CH3C(CH)N_ads → CH3CCH_ads + N_ads on silicon-terminated Mo3Si(110) | RPBE//rev-vdW-DF2 (remark: not checked against measurements) | ΔE_rxn (species adsorbed separately): 0.74 eV
a single Cu adatom at a close-packed step, with Ge in every second site of its edge, of Cu(100) | transition-state theory on r2SCAN+rVV10 (remark: this method missed its lab check on barriers; the added element's arrangement is assumed) | per-path rate constant for interlayer hopping down the step at 25 °C: 0.18 s⁻¹ | per-path rate constant for interlayer hopping down the step at 100 °C: 86 s⁻¹ | per-path rate constant for interlayer hopping down the step at 250 °C: 98000 s⁻¹ | per-path rate constant for interlayer hopping down the step at 400 °C: 4.9e+06 s⁻¹
the reaction SiClI2* → SiClI* + I* on Mo/Si-terminated tetragonal MoSi2(110) | optB88-vdW//rev-vdW-DF2 (remark: the same calculation in rev-vdW-DF2 missed its lab check; further bonds break past the saddle; the top lies below the separated reactants or products) | transition-state energy relative to the adsorbed reactant: 0.11 eV
amorphous In2O3, O atom (bonded to 3 In; 3.75 Å from the defect) at an O vacancy (charge 0; the missing O was bonded to 4 In; nearest metals In at 1.8 Å, In at 2.2 Å, In at 2.9 Å, In at 3.0 Å and In at 3.1 Å) | r2SCAN (remark: not checked against measurements; a learned potential made the glass; it may ionize in a larger cell; includes a lasting rearrangement of the glass; with the core hole its sign may differ) | initial-state O 1s core-level shift (CLS) from the mean O binding energy in the defect-free film: 0.08 eV | defect-induced initial-state shift in the O 1s binding energy of the same atom: -0.15 eV
layered hexagonal (held flat) AlN with Mg on 16.7% of the cation sites and Ta on 8.33% of the cation sites, clamped to the wurtzite phase's (0001) plane at 0% biaxial strain, one quasi-random Al36Mg8Ta4N48 cell | r2SCAN (remark: not checked against measurements) | ΔE relative to the wurtzite film: 324.7 meV per formula unit
a-SiO2 with a free-OH surface coverage of 1.4 groups/nm², etch step (*O)3Si(OH) + HF(g) + HF(g) → (*O)3SiF + HF(g) + H2O(g) (HF replacing OH, with a second HF as the proton's relay), Si site with initial Si-O bond lengths of 1.62, 1.63, 1.65 and 1.66 Å, cleavage of the 1.62 Å bond, 1.45 nm² surface cell | rev-vdW-DF2//r2SCAN+rVV10 (remark: not checked against measurements; one patch of a glass that a learned potential made; one site of one small amorphous model; the surface is metastable, as it has a lower form) | pre-reaction coadsorption energy of the two molecules (negative values indicate binding): -1.31 eV | energy of reaction for infinitely separated reactants and products: -0.36 eV | reaction energy ΔE_r (free reactants to adsorbed products, desorption excluded): -0.82 eV | energy required to desorb both gaseous products: 0.45 eV
amorphous organosilicate dielectric (SiCOH) containing one -CH3 group per silicon atom (simulated as Si22C22O33H66), reaction Si-CH3 + HCl → Si-Cl + CH4 of one molecule with one Si-CH3 bond, after reaction at one Si–C bond (1.84 Å) chosen for its low-lying transition state, where the attacked Si had 3 O and 1 C neighbors and the leaving C had 3 H and 1 Si, at 111°, 111° and 112° to the bond | r2SCAN+rVV10 (remark: the glass is a bond-switching model) | Si–Cl distance (attacked atom to the molecule's Cl): 2.04 Å
pristine SrO-terminated (001) facet of SrTiO3 in its tetragonal phase, etch step *OH + *OH → *O + H2O(g) (H2O forming from OH and a neighbouring OH; once the site has reacted with 2 HBr), lateral cell area of 1.21 nm² | HSE06-D3(BJ)//r2SCAN+rVV10 (remark: not checked against measurements; the product is barely a minimum) | desorption energy of the volatile product: 1.07 eV
polar orthorhombic (Pca21) ZrO2 with Cr on 12.5% of the cation sites and compensating vacancies on 3.12% of the O sites, stress-free, one quasi-random Zr28Cr4O62 cell, single domain, axis 1 the long one and 3 along the polarization as counted from fluorite | r2SCAN+rVV10 (remark: not checked against measurements) | C44: 73 GPa | C55: 67 GPa | C66: 95 GPa
the gas-phase reaction Ir(iPr-amd)(chd) → Ir(chd) + iPr-amd, chd: 1,3-cyclohexadiene, iPr-amd: N,N'-diisopropylacetamidinato | CCSD(T)//PBE0-D3(BJ) (remark: not checked against measurements) | bond dissociation enthalpy at 298 K: 497.4 kJ/mol
HfO2 in Pca21, Li on Hf's site | r2SCAN with HSE06 band edges (remark: the host's gap may be too narrow; the carriers probably lie mostly on the host's atoms) | transition level ε(1-/3-) measured from the VBM: 1.57 eV | transition level ε(1-/3-) measured down from the CBM: 4.51 eV
slab of AlN(0001) with H2O on one quarter of the topmost Al atoms and OH on all the others, etch step *Al + *OH + HF(g) + HF(g) → *Al-F + HF(g) + H2O(g) (HF turning OH into H2O, with a second HF as the proton's relay), periodic slab with a lateral area of 1.00 nm² | HSE06-D3(BJ)//r2SCAN+rVV10 (remark: one edge is a state of the slab's back; the polar slab has an unscreened field; the surface is metastable, as it has a lower form) | calculated initial thin-slab band gap including surface states: 4.02 eV | highest occupied level of the slab relative to the vacuum level before reaction: -7.55 eV | E_LUMO − E_vac of the slab before reaction: -3.53 eV
isolated Br⁰–Os⁰ atom pair, lowest-energy state found, ratio of the interatomic potential to the unscreened nuclear repulsion | scalar-relativistic r2SCAN (remark: not checked against measurements) | screening function at an interatomic distance of 0.8 Å: 0.0115 | screening function at an interatomic distance of 0.9 Å: 0.00799 | screening function at an interatomic distance of 1 Å: 0.00554
amorphous indium gallium oxide with an atomic In:Ga ratio of 3:1, O atom (bonded to 2 In and 1 Ga; 3.51 Å from the defect) at an O vacancy holding one H (charge -1; as H on metal; the missing O was bonded to 2 In and 1 Ga; nearest metals In at 2.0 Å, In at 2.0 Å, In at 3.4 Å, In at 3.4 Å and In at 3.5 Å) | LAK on r2SCAN geometries (remark: such values missed their lab check; a learned potential made the glass; metals trap two of the electrons, and in HSE06 such forms are almost never as stable as charge +1) | C_Q (e²qQ/h) of ¹⁷O: 4.59 MHz
amorphous indium zinc oxide with an atomic In:Zn ratio of 1:3, Zn atom (bonded to 4 O; 3.91 Å from the defect) at an O vacancy holding one H (charge -1; as H on metal; the missing O was bonded to 1 In and 3 Zn; nearest metals Zn at 1.9 Å, Zn at 2.0 Å, Zn at 2.1 Å, In at 2.1 Å and Zn at 3.0 Å) | LAK on r2SCAN geometries (remark: such values missed their lab check; a learned potential made the glass; it may ionize in a larger cell; metals trap two of the electrons, and in HSE06 such forms are almost never as stable as charge +1) | ⁶⁷Zn NQCC (C_Q): 34.2 MHz
elementary step SiCl2CH3* → SiClCH3* + Cl* on the Ni-terminated (100) surface of δ-Ni2Si (axes b < a < c) | harmonic transition-state theory on r2SCAN+rVV10//rev-vdW-DF2 (remark: the same calculation in rev-vdW-DF2 missed its lab check on barriers) | log10 of the rate constant of the forward reaction in s⁻¹ at 200 °C: 10.0 | log10 of the rate constant of the forward reaction in s⁻¹ at 300 °C: 10.4 | log10 of the rate constant of the forward reaction in s⁻¹ at 400 °C: 10.7 | log₁₀(k_−1/s⁻¹), reverse step, per site with θ = 1 for each reacting adsorbate, T = 300 °C: 9.8
the reaction Mo(NH)Br* → Mo(NH)* + Br* on Mo/N-terminated β-Mo2N(001) | optB88-vdW//rev-vdW-DF2 (remark: the same calculation in rev-vdW-DF2 missed its lab check; the saddle has no imaginary mode on a rigid slab; the program warned about an electronic state) | transition-state energy relative to the adsorbed reactant: 0.74 eV
the reaction Al(CH3)2Cl* → Al(CH3)2* + Cl* on Rh(211) | harmonic transition-state theory on optB88-vdW//rev-vdW-DF2 (remark: the same calculation in rev-vdW-DF2 missed its lab check on barriers; it probably has a faster way to split) | log10 of the rate constant of the forward reaction in s⁻¹ at 200 °C: 11.3 | log10 of the rate constant of the forward reaction in s⁻¹ at 300 °C: 11.5 | log10 of the rate constant of the forward reaction in s⁻¹ at 400 °C: 11.6 | log₁₀(k_−1/s⁻¹), reverse step, per site with θ = 1 for each reacting adsorbate, T = 300 °C: 8.9 | log10 of the reactive sticking coefficient at 300 °C: 0.0
substitutional fluorine impurity (F_O) in amorphous In-Ga-Zn-O of composition In:Ga:Zn = 2:2:1, charge -1, as a fluoride ion, with two electrons trapped near it, with F bonded to Ga at 1.81 Å | r2SCAN (remark: a learned potential made the glass; in a larger cell the conduction band may take its electrons) | highest harmonic wavenumber of the defect with the host atoms frozen: 502 cm⁻¹ | q_Bader of that F: -0.79 e
an O vacancy in a stack of amorphous Al2O3 between Mo(110) electrodes, 1.1 Å from the electrode's outer plane at interface 1, at a site bonded to 1 Al + 3 Mo, 8.9×10¹³ per cm² | LAK (remark: one site in one model; only its sign was checked against measurements) | change in n-type Schottky barrier height, ΔSBH_n (positive with rising EWF): 0.07 eV
a-In–Ga–Zn–O with cation ratio In:Ga:Zn = 3:1:2, Ga atom (neighbours O at 1.94, 1.99, 1.99, 2.11 and 2.13 Å; H at 1.71 Å; nearest metal Ga at 2.87 Å; 1.71 Å from the defect) at an O vacancy holding two H (charge 0; as two H on metals; the missing O was bonded to 2 In and 1 Ga; nearest metals In at 1.8 Å, Ga at 2.1 Å, In at 2.4 Å, Ga at 3.1 Å and Zn at 3.4 Å) | r2SCAN ΔSCF (remark: not checked against measurements; a learned potential made the glass; includes a lasting rearrangement of the glass) | XPS chemical shift ΔE_b of the Ga 2p level relative to its mean in the defect-free film: -0.22 eV
1T-hafnium disulfide in P-3m1, trigonal, substitutional tin impurity at the sulfur site | r2SCAN+rVV10 (remark: this charge state isn't settled) | nearest-neighbour Sn–Hf distance, charge state -2: 2.81 Å | distance of the Sn atom from the lattice site, charge -2: 0.54 Å
HI on the (321) surface of molybdenum | optB88-vdW//rev-vdW-DF2 (remark: the same calculation in rev-vdW-DF2 missed its lab check) | ΔE_ads (negative for stable adsorption): -0.96 eV
a-In–Ga–Zn–O with cation ratio In:Ga:Zn = 2:3:1, Ga atom (bonded to 4 O at 1.82 to 1.90 Å) (the higher in coupling of 2 such), melt-quench model no. 1, without defects | LAK on r2SCAN geometries (remark: such values missed their lab check; a learned potential made the glass) | ⁷¹Ga NMR quadrupolar coupling parameter C_Q: 13.5 MHz
InGaZnO4 (IGZO) in P2/m, monoclinic, substitutional tin impurity at the indium site neighboring a gallium monovacancy, Ga and Zn ordered in rows, charge -1, spin 1/2, on the In site with 6 O at a mean 2.19 Å, about C1 symmetry, nucleus: O with 2 Ga at 1.90 to 1.91 Å and 1 Zn at 1.99 Å, 2.59 Å from the atom with the most spin | DD-PBE0 on HSE06 geometries | ¹⁷O Fermi contact term: -7.01 MHz | anisotropic ¹⁷O hyperfine coupling constant b (A∥ = a + 2b): -6.64 MHz | nuclear quadrupole coupling constant of ¹⁷O: 4.89 MHz | N↑ − N↓ in the atom's Voronoi cell: 0.034 electrons
antiparallel stack of one upper HfS2 layer and one lower GaS layer with the AbbA AcB stacking pattern, stacking written from the bottom layer up, anion sites capitalized, lattice mismatch fully accommodated by strain | optB86b-vdW (remark: not checked against measurements) | electrostatic potential step Δφ across the slab (vacuum above minus below): -113.5 mV
gaseous GaO2⁺, triplet, cation of: gallium dioxide | ωB97X-D3(BJ) (remark: a ground state's spin is unsure) | ω_1 (harmonic, 4 modes in ascending order): 163 cm⁻¹ | ω_2 (harmonic, 4 modes in ascending order): 167 cm⁻¹ | ω_3 (harmonic, 4 modes in ascending order): 684 cm⁻¹ | ω_4 (harmonic, 4 modes in ascending order): 853 cm⁻¹
(Zn, Hf)-codoped w-AlN with Zn on 8.33% and Hf on 8.33% of cation sites, (0001) film, -1% epitaxial strain, one Al40Zn4Hf4N48 SQS supercell | LDA (remark: the same calculation in r2SCAN+rVV10 missed its lab check) | squared thickness-mode coupling factor k_t²: 8.0 %
V_O defect in the interface region of a-HfO2 on a-In2O3, distance to interface 1 = 0.0 Å, in a-HfO2, nearest neighbors 3 × Hf, 1 × In | HISS (remark: one site in one model; shallow levels aren't counted; a lower structure may be missing) | thermodynamically stable charge state for all Fermi levels in the gap of amorphous In2O3: 2 e
Hf2Si (dihafnium silicide) in I4/mcm, tetragonal, Hf-rich by 0.2 at.% | r2SCAN + transition-state theory with r2SCAN vibrations (remark: this method missed its lab check on diffusion in compounds; a lower path may exist) | local Arrhenius slope −k_B ∂ln D/∂(1/T) at 300 °C for net-transport, non-tracer D of Si within the basal plane: 5.92 eV | base-10 logarithm of the in-plane (basal) diffusion coefficient of Si for net transport rather than tracer motion, in cm²/s, at 100 °C: -81.3 | base-10 logarithm of the in-plane (basal) diffusion coefficient of Si for net transport rather than tracer motion, in cm²/s, at 300 °C: -53.4 | base-10 logarithm of the in-plane (basal) diffusion coefficient of Si for net transport rather than tracer motion, in cm²/s, at 400 °C: -45.6 | pre-exponential factor of the net-transport (non-tracer) diffusion coefficient of Si in the basal plane: 0.05 cm²/s | basal-plane activation volume ΔV* of the net-transport diffusion coefficient of Si (not the tracer coefficient): 0.77 atomic volumes
bare Ru(0001) slab, tetrakis(tert-butoxo)hafnium adsorbed on a full inhibitor layer of ethanol (bound by EtOH → C2H5O* + ½ H2; 5.7 per nm²), lateral cell area: 1.57 nm² | r2SCAN+rVV10 | d_min(H_molecule–H_inhibitor): 2.15 Å | height of the precursor Hf atom above the topmost heavy atom of the undisturbed layer: 3.5 Å | Q_Bader(adsorbate): 0.01 e
a-Si3N4 slab terminated by NH2 (4.3 nm⁻²) and NH (4.3 nm⁻²), (ethylcyclopentadienyl)(pyrrolyl)ruthenium adsorbed on a full inhibitor layer of acetylacetone (enol) (bound by Hacac + NH2* → C5H7O2* + NH3; 3.4 per nm²), less one molecule per cell,, lateral cell area: 1.16 nm² | optB88-vdW//r2SCAN+rVV10 (remark: not checked against measurements; one patch of a glass that a learned potential made; the slab has a lower form) | adsorption energy for molecular (undissociated) adsorption, negative if favorable: -1.08 eV